According to r2SCAN, a (110)-oriented In3As2Sb surface in Cmc21, #36 (8.6 Å film) has a surface formation energy of 0.44 J m⁻². At the PBEsol level, a gallium dopant on a thallium site (10-fold site) in Sr5Tl3 in Fmmm, #69 (1 in 12) shows a ΔE_sub of 0.42 eV. At the mBEEF level, SrAuGa2Sn in Imm2, #44 shows an electronic density of states near the Fermi level (within about 0.2 eV) of 0.308 states/eV per atom. At the HSE06+D3(BJ) level, a sheet of Ta2CSb2 in R-3m (3 layers) shows an electronic density of states near the Fermi level (within about 0.2 eV) of 0.322 states/eV per atom. At the LDA level, a (101)-oriented B11 TiAg surface in P4/nmm, #129 (10.8 Å film) shows a computed energy gap of 0.00 eV. At the PBEsol level, a (100) film of PtZn3 (about 8 Å thick) (remark: doubtful) shows a workfunction of 4.57 eV. At the OFR2 level, Ca4Ag16Bi3Sb in P-43m, #215 shows a formation energy of -0.23 eV atom⁻¹. At the r2SCAN level, Y8O3N in C222, #21 shows an electronic density of states near the Fermi level (within about 0.4 eV) of 0.627 states/eV per atom and a mixing energy relative to Y2O and Y2N in the I41/amd structure of -11.12 meV atom⁻¹. According to LDA, InGaAl3Sb5 in Imm2, #44 has an orientationally averaged effective hole mass (harmonic average) of 0.096 m₀. According to HISS, a (001)-oriented Ir2Ni surface in Pnma, #62 (3.9 Å film) has an electronic density of states near the Fermi level (within about 0.2 eV) of 0.343 states/eV per atom, a spin polarization around the Fermi energy of -24.87 % and a largest single-site spin moment (m_max) of 1.105 μB. At the PET-OMat-S (machine-learned potential) level, Zr substituting for Ti in TiIr4Zn2Ga in P4/mmm (1 in 4) shows a ΔE_sub of 0.15 eV. According to PET-OMat-S (machine-learned potential), AgMnSe2 in R3m (remark: not the ground state) has a formation energy of -0.30 eV atom⁻¹. According to AM05, a neutral Mo vacancy in CaMo2O4 in Cmcm (42-atom cell, from the pure elements) (remark: doubtful: it includes the strain energy of another functional's geometry) has an E_f of -1.23 eV. According to PBEsol, Co4Pt5Ni4 in I4/m, #87 has a unit-cell parameter a of 9.385 Å, a lattice parameter c of 3.655 Å, a mass density of 14.92 g cm⁻³, an average nearest-neighbor distance ⟨d_NN⟩ of 2.499 Å and an avg. distance from Pt to its 12 NNs of 2.633 Å. According to r2SCAN, the (110) surface of IrNi3 in P4/mmm (11.0 Å film) has a workfunction of 5.09 eV. At the r2SCAN level, B substituting for Ge in TiGeO4 in I41md (1 in 8) shows a unit-cell parameter a of 6.364 Å, a lattice parameter c of 5.894 Å and a per-atom volume change ΔV/V_0 of 0.702 %. At the HSE06 level, Mg2ZnV2O8 in C2/m, #12 shows a computed energy gap of 4.86 eV. At the r2SCAN level, a (100)-oriented CrCoPt2 surface in I4/mmm, #139 (3.7 Å film) (remark: not the ground state) shows a surface formation energy of 2.11 J m⁻². According to BEEF-vdW, a (001)-oriented ScCu2Si surface in Cmcm, #63 (6.3 Å film) has a workfunction of 4.11 eV. At the SOGGA level, Ga6NSb3As2 in Pm, #6 shows a computed energy gap of 0.00 eV. According to HSE06, a (110)-oriented LaTa2Fe3 surface in P4/mmm, #123 (10.7 Å film) has a computed energy gap of 0.00 eV. At the rVV10 level, a sheet of Re2SeTe3 in P-1, #2 (1 layer) shows a VBM depth below vacuum of 4.85 eV. According to r²SCAN+D3(BJ)-ATM, the (0001) surface of RbMo3Se3 in P63/m (4.5 Å film) has an electron affinity (EA) of 4.17 eV. At the HSE06 level, the (100) surface of CeFe2P2 in I4/mmm (7.6 Å film) shows a workfunction of 4.05 eV.